Relaxed structures from a DFT study of the etch step *AlCl + Cl2(g) → *AlCl-Cl + Cl (on 1 Al), where Cl is shared with Al (Cl2 splitting its Cl-Cl bond; once the site has reacted with 1 Cl2) on bare AlN(10-10)

They can include metastable forms, forms that only their symmetry keeps from distorting, and reference structures, such as a clean host or a free molecule. Many lattices were held, and may come from another functional. Learned potentials proposed many of the starting structures, and made any amorphous part.

A slab (48 Al, 2 Cl and 48 N atoms), relaxed in r2SCAN+rVV10 with the first 48 atoms held:
98
Lattice="10.556 0 0 -4.6852 8.7729 0 0 0 27.5" pbc="T T F"
N 8.3 0.931 6.001
N 0.482 2.393 6
N 3.22 3.856 6
N 5.958 5.318 6
N -1.861 6.78 6
N 0.877 8.242 6
Al 1.306 0.851 6.201
Al 4.044 2.313 6.201
Al 6.782 3.775 6.202
Al -1.037 5.237 6.201
Al 1.701 6.699 6.201
Al 4.439 8.161 6.201
Al 6.656 0.716 6.763
N 3.024 0.928 6.84
Al -1.162 2.178 6.763
N 5.762 2.39 6.84
Al 1.576 3.64 6.763
N -2.057 3.853 6.84
Al 4.313 5.102 6.763
N 0.681 5.315 6.84
Al -3.505 6.564 6.763
N 3.419 6.777 6.84
Al -0.767 8.026 6.763
N -4.399 8.239 6.84
N 6.92 0.221 8.64
N -0.898 1.683 8.64
N 1.84 3.146 8.64
N 4.577 4.608 8.64
N -3.241 6.07 8.64
N -0.503 7.532 8.64
Al -0.009 0.019 8.68
Al 2.728 1.482 8.68
Al 5.466 2.944 8.681
Al -2.352 4.406 8.681
Al 0.386 5.868 8.68
Al 3.124 7.33 8.68
Al 5.277 0.003 9.512
N 1.644 0.218 9.535
Al 8.015 1.465 9.512
N 4.381 1.68 9.535
Al 0.197 2.927 9.512
N 7.119 3.143 9.536
Al 2.934 4.389 9.512
N -0.699 4.605 9.535
Al 5.673 5.851 9.512
N 2.039 6.067 9.535
Al -2.146 7.314 9.512
N 4.777 7.529 9.535
Al 1.365 0.741 11.328
N 8.292 0.949 11.323
Al 4.109 2.196 11.336
N 0.471 2.413 11.318
Al 6.839 3.663 11.346
N 3.209 3.872 11.322
Al -0.977 5.125 11.342
N 5.952 5.344 11.329
Al 1.761 6.59 11.345
N -1.869 6.796 11.313
Al 4.499 8.042 11.336
N 0.859 8.262 11.328
Al 6.634 0.747 12.18
N 3.006 0.933 12.205
Al -1.186 2.231 12.174
N 5.745 2.413 12.215
Al 1.544 3.689 12.174
N 8.478 3.888 12.211
Al 4.299 5.138 12.179
N 0.664 5.352 12.211
Al -3.493 6.586 12.206
N 3.409 6.803 12.215
Al -0.792 8.03 12.206
N -4.394 8.256 12.205
N 6.931 0.193 14.021
Al 2.817 1.505 13.993
N 9.666 1.646 13.984
N 1.867 3.118 13.983
N 4.596 4.583 14.02
N -3.205 6.086 14.036
N -0.534 7.512 14.036
Al 5.792 8.732 13.993
Al 5.491 2.909 14.094
Al -2.319 4.38 14.098
Al 0.389 5.826 14.098
Al 3.139 7.291 14.094
Al 7.953 1.587 14.644
Al 2.869 4.509 14.643
Al 5.213 0.091 14.671
Al 0.169 2.981 14.728
Al 5.636 5.956 14.669
N 1.626 0.251 14.823
N 4.397 1.65 14.849
N 7.132 3.13 14.844
N -0.661 4.535 14.824
N 2.042 6.049 14.844
N 4.793 7.499 14.85
Al -2.133 7.292 14.989
Cl 1.169 1.11 16.321
Cl -1.952 6.968 17.077

A slab (48 Al, 4 Cl and 48 N atoms), relaxed in r2SCAN+rVV10 with the first 48 atoms held:
100
Lattice="10.556 0 0 -4.6852 8.7729 0 0 0 27.5" pbc="T T F"
N 8.3 0.931 6.001
N 0.482 2.393 6
N 3.22 3.856 6
N 5.958 5.318 6
N -1.861 6.78 6
N 0.877 8.242 6
Al 1.306 0.851 6.201
Al 4.044 2.313 6.201
Al 6.782 3.775 6.202
Al -1.037 5.237 6.201
Al 1.701 6.699 6.201
Al 4.439 8.161 6.201
Al 6.656 0.716 6.763
N 3.024 0.928 6.84
Al -1.162 2.178 6.763
N 5.762 2.39 6.84
Al 1.576 3.64 6.763
N -2.057 3.853 6.84
Al 4.313 5.102 6.763
N 0.681 5.315 6.84
Al -3.505 6.564 6.763
N 3.419 6.777 6.84
Al -0.767 8.026 6.763
N -4.399 8.239 6.84
N 6.92 0.221 8.64
N -0.898 1.683 8.64
N 1.84 3.146 8.64
N 4.577 4.608 8.64
N -3.241 6.07 8.64
N -0.503 7.532 8.64
Al -0.009 0.019 8.68
Al 2.728 1.482 8.68
Al 5.466 2.944 8.681
Al -2.352 4.406 8.681
Al 0.386 5.868 8.68
Al 3.124 7.33 8.68
Al 5.277 0.003 9.512
N 1.644 0.218 9.535
Al 8.015 1.465 9.512
N 4.381 1.68 9.535
Al 0.197 2.927 9.512
N 7.119 3.143 9.536
Al 2.934 4.389 9.512
N -0.699 4.605 9.535
Al 5.673 5.851 9.512
N 2.039 6.067 9.535
Al -2.146 7.314 9.512
N 4.777 7.529 9.535
Al 1.361 0.744 11.324
N 8.291 0.95 11.316
Al 4.103 2.199 11.335
N 0.476 2.419 11.321
Al 6.839 3.67 11.34
N 3.208 3.871 11.318
Al -0.99 5.125 11.336
N 5.946 5.342 11.32
Al 1.759 6.596 11.342
N -1.866 6.799 11.315
Al 4.503 8.051 11.328
N 0.853 8.257 11.325
Al 6.627 0.743 12.185
N 3.005 0.933 12.204
Al -1.182 2.223 12.178
N 5.745 2.414 12.209
Al 1.565 3.68 12.205
N 8.481 3.882 12.209
Al 4.297 5.121 12.201
N 0.664 5.344 12.215
Al -3.501 6.584 12.198
N 3.413 6.795 12.198
Al -0.787 8.034 12.234
N -4.395 8.26 12.2
N 6.934 0.203 13.97
Al 2.786 1.499 13.979
N 9.668 1.642 13.991
N 1.87 3.121 13.991
N 4.6 4.588 14.007
N -3.218 6.072 14.007
Al 3.172 7.35 14.041
Al 5.797 8.729 13.99
Al 5.505 2.94 14.078
Al -2.334 4.376 14.075
Al 0.32 5.847 14.074
N -0.557 7.516 14.056
N 2.066 6.003 14.614
N 4.428 1.609 14.728
Al 7.95 1.558 14.652
Al 5.636 5.937 14.7
N 1.621 0.246 14.832
Al 0.195 2.947 14.754
N 7.147 3.122 14.842
N -0.665 4.511 14.817
N 4.797 7.495 14.841
Al 5.285 0.002 14.879
Al 2.943 4.397 14.876
Al -2.167 7.277 14.99
Cl 1.154 1.098 16.327
Cl 1.19 8.09 16.825
Cl 3.206 4.038 16.953
Cl -2.314 6.749 17.034

A slab (48 Al, 4 Cl and 48 N atoms), relaxed in r2SCAN+rVV10 with the first 48 atoms held:
100
Lattice="10.556 0 0 -4.6852 8.7729 0 0 0 27.5" pbc="T T F"
N 8.3 0.931 6.001
N 0.482 2.393 6
N 3.22 3.856 6
N 5.958 5.318 6
N -1.861 6.78 6
N 0.877 8.242 6
Al 1.306 0.851 6.201
Al 4.044 2.313 6.201
Al 6.782 3.775 6.202
Al -1.037 5.237 6.201
Al 1.701 6.699 6.201
Al 4.439 8.161 6.201
Al 6.656 0.716 6.763
N 3.024 0.928 6.84
Al -1.162 2.178 6.763
N 5.762 2.39 6.84
Al 1.576 3.64 6.763
N -2.057 3.853 6.84
Al 4.313 5.102 6.763
N 0.681 5.315 6.84
Al -3.505 6.564 6.763
N 3.419 6.777 6.84
Al -0.767 8.026 6.763
N -4.399 8.239 6.84
N 6.92 0.221 8.64
N -0.898 1.683 8.64
N 1.84 3.146 8.64
N 4.577 4.608 8.64
N -3.241 6.07 8.64
N -0.503 7.532 8.64
Al -0.009 0.019 8.68
Al 2.728 1.482 8.68
Al 5.466 2.944 8.681
Al -2.352 4.406 8.681
Al 0.386 5.868 8.68
Al 3.124 7.33 8.68
Al 5.277 0.003 9.512
N 1.644 0.218 9.535
Al 8.015 1.465 9.512
N 4.381 1.68 9.535
Al 0.197 2.927 9.512
N 7.119 3.143 9.536
Al 2.934 4.389 9.512
N -0.699 4.605 9.535
Al 5.673 5.851 9.512
N 2.039 6.067 9.535
Al -2.146 7.314 9.512
N 4.777 7.529 9.535
Al 1.357 0.746 11.322
N 8.281 0.946 11.346
Al 4.105 2.207 11.332
N 0.467 2.418 11.317
Al 6.832 3.675 11.341
N 3.224 3.881 11.322
Al -0.984 5.125 11.329
N 5.946 5.348 11.338
Al 1.76 6.588 11.332
N -1.882 6.787 11.299
Al 4.503 8.042 11.337
N 0.867 8.262 11.309
Al 6.613 0.73 12.211
N 2.999 0.943 12.183
Al -1.177 2.222 12.187
N 5.758 2.415 12.222
Al 1.574 3.673 12.192
N 8.473 3.881 12.23
Al 4.306 5.132 12.246
N 0.672 5.329 12.185
Al -3.505 6.59 12.233
N 3.399 6.802 12.212
Al -0.797 8.046 12.151
N -4.396 8.265 12.206
N -0.519 7.5 13.898
Al 2.802 1.503 13.979
N -0.866 1.647 14.009
N 1.863 3.115 13.978
Al 0.327 5.815 13.999
Al 3.193 7.316 14.044
Al 5.819 8.707 14.006
N 6.878 0.159 14.08
Al 5.405 2.921 14.057
Al -2.301 4.454 14.074
N 4.595 4.609 14.051
N -3.198 6.121 14.06
N 2.061 5.981 14.624
Al 8.011 1.445 14.672
N 7.164 3.066 14.709
Al 5.121 0.029 14.812
N 1.647 0.214 14.84
N 4.385 1.646 14.812
Al 0.198 2.999 14.758
N -0.669 4.553 14.846
Al 2.941 4.355 14.918
Al 5.659 5.92 14.946
Al -2.047 7.315 14.935
N 4.784 7.519 14.859
Cl 1.213 1.072 16.338
Cl 6.366 5.133 16.844
Cl -0.753 7.685 16.767
Cl 2.768 4.149 17.026

A slab (48 Al, 4 Cl and 48 N atoms), relaxed in r2SCAN+rVV10 with the first 48 atoms held:
100
Lattice="10.556 0 0 -4.6852 8.7729 0 0 0 27.5" pbc="T T F"
N 8.3 0.931 6.001
N 0.482 2.393 6
N 3.22 3.856 6
N 5.958 5.318 6
N -1.861 6.78 6
N 0.877 8.242 6
Al 1.306 0.851 6.201
Al 4.044 2.313 6.201
Al 6.782 3.775 6.202
Al -1.037 5.237 6.201
Al 1.701 6.699 6.201
Al 4.439 8.161 6.201
Al 6.656 0.716 6.763
N 3.024 0.928 6.84
Al -1.162 2.178 6.763
N 5.762 2.39 6.84
Al 1.576 3.64 6.763
N -2.057 3.853 6.84
Al 4.313 5.102 6.763
N 0.681 5.315 6.84
Al -3.505 6.564 6.763
N 3.419 6.777 6.84
Al -0.767 8.026 6.763
N -4.399 8.239 6.84
N 6.92 0.221 8.64
N -0.898 1.683 8.64
N 1.84 3.146 8.64
N 4.577 4.608 8.64
N -3.241 6.07 8.64
N -0.503 7.532 8.64
Al -0.009 0.019 8.68
Al 2.728 1.482 8.68
Al 5.466 2.944 8.681
Al -2.352 4.406 8.681
Al 0.386 5.868 8.68
Al 3.124 7.33 8.68
Al 5.277 0.003 9.512
N 1.644 0.218 9.535
Al 8.015 1.465 9.512
N 4.381 1.68 9.535
Al 0.197 2.927 9.512
N 7.119 3.143 9.536
Al 2.934 4.389 9.512
N -0.699 4.605 9.535
Al 5.673 5.851 9.512
N 2.039 6.067 9.535
Al -2.146 7.314 9.512
N 4.777 7.529 9.535
Al 1.363 0.749 11.32
N 8.275 0.943 11.345
Al 4.102 2.203 11.338
N 0.476 2.424 11.318
Al 6.834 3.675 11.333
N 3.229 3.884 11.336
Al -0.977 5.129 11.327
N 5.946 5.346 11.324
Al 1.756 6.588 11.335
N -1.872 6.789 11.289
Al 4.5 8.042 11.335
N 0.853 8.259 11.322
Al 6.603 0.728 12.216
N 2.996 0.942 12.195
Al -1.171 2.215 12.174
N 5.761 2.422 12.22
Al 1.578 3.678 12.207
N 8.481 3.87 12.212
N 0.67 5.334 12.202
Al -3.5 6.595 12.195
N 3.4 6.797 12.208
Al -0.81 8.036 12.193
N -4.395 8.27 12.194
Al 4.32 5.136 12.252
Al 2.801 1.492 13.997
N -0.855 1.655 13.993
Al 5.417 2.921 14.047
N 1.873 3.122 14.001
Al -2.294 4.456 14.031
Al 0.313 5.834 14.022
N -3.199 6.103 13.97
Al 3.173 7.318 14.03
N -0.577 7.491 13.958
Al 5.835 8.724 13.991
N 6.859 0.154 14.074
N 4.643 4.635 14.089
N 2.062 5.97 14.63
Al 8.024 1.415 14.653
N 7.185 3.052 14.691
N 4.392 1.663 14.801
Al 0.194 3.006 14.754
N 4.764 7.558 14.833
Al 5.104 0.022 14.868
N 1.653 0.201 14.876
Al 2.973 4.36 14.932
N -0.682 4.557 14.856
Al 5.707 6.01 14.892
Al -2.112 7.235 15.066
Cl 1.182 1.087 16.352
Cl 7.024 6.186 16.805
Cl -0.417 7.834 16.799
Cl 3.032 4.195 17.05

A slab (48 Al, 4 Cl and 48 N atoms), relaxed in r2SCAN+rVV10 with the first 48 atoms held:
100
Lattice="10.556 0 0 -4.6852 8.7729 0 0 0 27.5" pbc="T T F"
N 8.3 0.931 6.001
N 0.482 2.393 6
N 3.22 3.856 6
N 5.958 5.318 6
N -1.861 6.78 6
N 0.877 8.242 6
Al 1.306 0.851 6.201
Al 4.044 2.313 6.201
Al 6.782 3.775 6.202
Al -1.037 5.237 6.201
Al 1.701 6.699 6.201
Al 4.439 8.161 6.201
Al 6.656 0.716 6.763
N 3.024 0.928 6.84
Al -1.162 2.178 6.763
N 5.762 2.39 6.84
Al 1.576 3.64 6.763
N -2.057 3.853 6.84
Al 4.313 5.102 6.763
N 0.681 5.315 6.84
Al -3.505 6.564 6.763
N 3.419 6.777 6.84
Al -0.767 8.026 6.763
N -4.399 8.239 6.84
N 6.92 0.221 8.64
N -0.898 1.683 8.64
N 1.84 3.146 8.64
N 4.577 4.608 8.64
N -3.241 6.07 8.64
N -0.503 7.532 8.64
Al -0.009 0.019 8.68
Al 2.728 1.482 8.68
Al 5.466 2.944 8.681
Al -2.352 4.406 8.681
Al 0.386 5.868 8.68
Al 3.124 7.33 8.68
Al 5.277 0.003 9.512
N 1.644 0.218 9.535
Al 8.015 1.465 9.512
N 4.381 1.68 9.535
Al 0.197 2.927 9.512
N 7.119 3.143 9.536
Al 2.934 4.389 9.512
N -0.699 4.605 9.535
Al 5.673 5.851 9.512
N 2.039 6.067 9.535
Al -2.146 7.314 9.512
N 4.777 7.529 9.535
Al 1.365 0.74 11.327
N 8.293 0.949 11.324
Al 4.106 2.198 11.335
N 0.471 2.412 11.319
Al 6.838 3.665 11.345
N 3.209 3.874 11.321
Al -0.977 5.127 11.341
N 5.953 5.346 11.33
Al 1.759 6.588 11.341
N -1.872 6.797 11.314
Al 4.5 8.044 11.334
N 0.861 8.261 11.324
Al 6.631 0.749 12.178
N 3.003 0.934 12.205
Al -1.187 2.234 12.175
N 5.744 2.411 12.21
Al 1.546 3.687 12.177
N -2.077 3.89 12.209
Al 4.303 5.135 12.186
N 0.666 5.349 12.208
Al -3.492 6.581 12.221
N 3.411 6.805 12.213
Al -0.79 8.031 12.201
N -4.396 8.254 12.21
N 6.929 0.196 14.024
Al 2.817 1.502 13.997
N 9.664 1.647 13.991
N 1.865 3.114 13.99
N 4.591 4.576 14.005
N -0.524 7.511 14.015
Al 5.815 8.75 13.985
Al 5.482 2.905 14.087
Al -2.316 4.386 14.095
Al 0.391 5.825 14.094
N -3.2 6.091 14.053
Al 3.106 7.283 14.067
Al 7.943 1.6 14.64
Al 5.208 0.085 14.683
Al 0.168 2.985 14.735
Al 2.876 4.502 14.654
Al 5.665 5.878 14.747
N 1.629 0.241 14.834
N 4.397 1.646 14.847
N 7.124 3.143 14.832
N -0.661 4.537 14.822
N 2.043 6.043 14.844
N 4.792 7.482 14.785
Al -2.104 7.289 14.996
Cl 1.165 1.093 16.334
Cl 5.189 6.479 16.866
Cl -1.711 7.075 17.064
Cl 5.701 5.185 18.547
